First-principles data

According to r2SCAN+rVV10, a polar Pca2_1 Hf0.5Zr0.5O2(001) slab between the (110) faces of two molybdenum electrodes shorted together (8 cation planes thick, ordered alloy, bcc Mo strained to fit the film, abrupt single-domain model, polarization counted from cubic fluorite, with Y in place of all the outermost cations and 1/2 O removed for each outermost cation at its top interface, polarized toward the top interface, at the interface that the polarization points away from) (remark: not checked against measurements) has an interfacial O–Mo contact density (O in the film, Mo in the electrode) of 18.9 per nm², a minimum O(film)–Mo(electrode) interatomic distance d_min of 2.08 Å, a mean interfacial bond length between film O and electrode Mo of 2.19 Å, an interfacial Zr–Mo contact density (Zr in the film, Mo in the electrode) of 13.9 per nm², a minimum Zr(film)–Mo(electrode) interatomic distance d_min of 2.93 Å and a mean interfacial bond length between film Zr and electrode Mo of 3.39 Å.